formula & system & method & remark & result \\
\hline
Al impurity in a Σ3 [1-10](112) symmetric tilt boundary of FCC Cu & 1.6 solutes per nm² of boundary & GGA-PBEsol & the same calculation in r2SCAN missed its lab check & segregation energy from its most stable site in bulk Cu (negative if bound) (most stable site) -0.11 eV \\
Al diffusion along the coincidence interface of Cu(111) with Ta-terminated WC-type TaN(0001) & periodic interface cell with 4:3 surface cells, 30° between the lattices, TaN strain -0.6% × -0.6% & RPBE & the same calculation in r2SCAN missed its lab check; an idealized interface & segregation energy from its most stable site in bulk Cu (negative if bound) -0.19 eV \\